Simulation summary

When Cd substituting for Al (site 1 of 4) in Ti5Mo3Al4N4 [P3m1] (25% Cd) is calculated with rMS-RPBEl, the DOS near EF (about ±0.4 eV) is 0.577 states/eV per atom.

When a neutral Mg vacancy (14-fold site) in Ba3SrMg4 [P4/mmm] (32-atom cell) is calculated with HSE06, the DOS near EF (about ±0.4 eV) is 0.856 states/eV per atom.